{"compound": "monoclinic ZrO2", "space_group": "P21/c", "system": "N on O's site, on the O site with 3 Zr neighbours at a mean 2.09 Å, net spin 1 μB at charge +2 and 0 μB at charge +1, in a metastable form at charge +2", "method": "HISS + one-dimensional multiphonon theory with HSE06 coupling", "remark": "one charge is never the lowest (negative U); the host also self-traps holes; such values missed their lab check badly, and real capture can be far faster", "hole capture cross-section σ_p at 300 K via direct multiphonon emission, defect charge q = +1 before capture [cm²]": 1.2e-18}
{"compound": "4H-SiC", "system": "silicon-fluorine pair (Si_C–F_i), hexagonal C site, spin moment 0 μB in charge state +1 and 1 μB in charge state 0, metastable in charge state +1", "method": "HSE06 + one-dimensional multiphonon theory", "remark": "one charge is never the lowest (negative U); the carrier changes its orbital on the way; one vibration describes it poorly; such values missed their lab check badly, and real capture can be far faster", "hole capture cross-section σ_p at 300 K via direct multiphonon emission, defect charge q = 0 before capture [cm²]": 3.2e-16, "hole capture cross-section σ_p at 150 K via direct multiphonon emission, defect charge q = 0 before capture [cm²]": 3.2e-16, "hole capture cross-section σ_p at 450 K via direct multiphonon emission, defect charge q = 0 before capture [cm²]": 3.7e-16, "hole capture coefficient C_p at 300 K by direct multiphonon capture, initial charge state 0 [cm³/s]": 2.9e-09, "thermal activation energy of σ_p near 300 K, hole capture by the defect in charge state 0 [eV]": 0.01}
{"compound": "monoclinic Ga2O3", "system": "gold atom occupying a gallium lattice site, Ga site with O coordination number 6 and average bond distance 2.00 Å, supercell moment 0 μB for charge +2, 1 μB for charge +1", "method": "HISS + one-dimensional multiphonon theory with HSE06 coupling", "remark": "the host also self-traps holes; the repulsion is overstated; such values missed their lab check badly, and real capture can be far faster", "hole capture cross-section σ_p at 300 K via direct multiphonon emission, defect charge q = +1 before capture [cm²]": 1.7e-20}
{"compound": "GaP", "system": "osmium atom occupying a gallium lattice site, total spin moment of 1 μB in the 0 charge state and 2 μB in the -1 charge state", "method": "DD-r2SCAN + one-dimensional multiphonon theory with HSE06 coupling", "remark": "the spin is unsure; from an extrapolated curve; other routes probably dominate; such values missed their lab check badly, and real capture can be far faster", "electron capture cross section by direct multiphonon emission at 300 K for the defect in charge state 0 [cm²]": 1.8e-22}
{"compound": "quartz (SiO2)", "space_group": "No. 154", "system": "phosphorus-tin pair (P_Si–Sn_Si), total spin moment of 0 μB in the +1 charge state and 1 μB in the 0 charge state", "method": "r2SCAN + one-dimensional multiphonon theory with HSE06 coupling", "remark": "one vibration describes it poorly; such values missed their lab check badly, and real capture can be far faster", "hole capture cross-section σ_p at 300 K via direct multiphonon emission, defect charge q = 0 before capture [cm²]": 6.8e-21}
{"compound": "monoclinic HfO2", "space_group": "P21/c", "system": "vacancy of O next to a vacancy of O, on the O site with 4 Hf neighbours at a mean 2.20 Å and the O site with 3 Hf neighbours at a mean 2.08 Å, net spin 0 μB at charge +2 and 1 μB at charge +1, in a metastable form at charge +2", "method": "r2SCAN + one-dimensional multiphonon theory with HSE06 coupling", "remark": "the pair isn't bound at some charges; from an extrapolated curve; other routes probably dominate; depends on where the coupling is taken; such values missed their lab check badly, and real capture can be far faster", "electron capture cross section by direct multiphonon emission at 300 K for the defect in charge state +2 [cm²]": 6.9e-17}
{"compound": "HfZrO4", "space_group": "No. 7", "system": "silicon-vacancy pair (Si_Hf–V_O), 2Hf+1Zr-coordinated O site (mean 2.11 Å), net spin polarization 1 μB in the +1 charge state and 0 μB in the 0 charge state, +1 state taken in its metastable configuration", "method": "HISS + one-dimensional multiphonon theory with HSE06 coupling", "remark": "it has rearranged away from the named sites; one charge is never the lowest (negative U); other routes probably dominate; depends on where the coupling is taken; such values missed their lab check badly, and real capture can be far faster", "electron capture cross section by direct multiphonon emission at 300 K for the defect in charge state +1 [cm²]": 1.3e-17}
{"compound": "rutile TiO2", "space_group": "P42/mnm", "system": "Ni on Ti's site, net spin 0 μB at charge 0 and 1 μB at charge -1", "method": "DD-r2SCAN + one-dimensional multiphonon theory with HSE06 coupling", "remark": "the same atoms are lower as another defect; the spin is unsure; a lower electronic state was found; depends on the cell's size; the host also self-traps holes; other routes probably dominate; such values missed their lab check badly, and real capture can be far faster", "hole capture cross-section σ_p at 300 K via direct multiphonon emission, defect charge q = -1 before capture [cm²]": 3e-19}
{"compound": "Si", "system": "boron-manganese pair (B_Si–Mn_i), total spin moment of 5 μB in the +1 charge state and 4 μB in the 0 charge state", "method": "DD-r2SCAN + one-dimensional multiphonon theory with HSE06 coupling", "remark": "from an extrapolated curve; other routes probably dominate; such values missed their lab check badly, and real capture can be far faster", "electron capture cross section by direct multiphonon emission at 300 K for the defect in charge state +1 [cm²]": 1.8e-19}
{"compound": "InGaZnO4", "space_group": "No. 10", "system": "hafnium-vacancy pair (Hf_In–V_Ga), with an ordered cation distribution, In sublattice site surrounded by 6 O at 2.19 Å on average, net spin moment 1 μB when the charge is -1 and 0 μB when it is -2", "method": "DD-r2SCAN + one-dimensional multiphonon theory with HSE06 coupling", "remark": "depends on where the coupling is taken; such values missed their lab check badly, and real capture can be far faster", "electron capture cross section by direct multiphonon emission at 300 K for the defect in charge state -1 [cm²]": 8.2e-18}
{"compound": "ZnO", "system": "cobalt atom occupying a zinc lattice site, total spin moment of 4 μB in the +1 charge state and 3 μB in the 0 charge state", "method": "HISS + one-dimensional multiphonon theory with HSE06 coupling", "remark": "other routes probably dominate; depends on where the coupling is taken; such values missed their lab check badly, and real capture can be far faster", "electron capture cross section by direct multiphonon emission at 300 K for the defect in charge state +1 [cm²]": 1.3e-20}
{"compound": "tetragonal SrTiO3", "system": "titanium vacancy, net spin moment: 1 μB for charge -1, 0 μB for charge -2, metastable defect configuration for charge -2", "method": "r2SCAN + one-dimensional multiphonon theory with HSE06 coupling", "remark": "one charge is never the lowest (negative U); depends on the cell's size; may include a distortion of the host itself; from an extrapolated curve; other routes probably dominate; depends on where the coupling is taken; such values missed their lab check badly, and real capture can be far faster", "hole capture cross-section σ_p at 300 K via direct multiphonon emission, defect charge q = -2 before capture [cm²]": 6.4e-17}